First-principles data

crystal  space group  system  functional  remark  defect formation energy [eV]
trigonal LaGa2Ge2  P-3m1, #164  neutral germanium self-interstitial, relative to the pure elements, supercell of 30 atoms  DFT-r2SCAN  -  1.31
tetragonal Ba4PtPd2  I-42d, #122  neutral palladium-on-platinum antisite, relative to the pure elements, supercell of 28 atoms  DFT-HSE06  doubtful: it includes the strain energy of another functional's geometry  0.44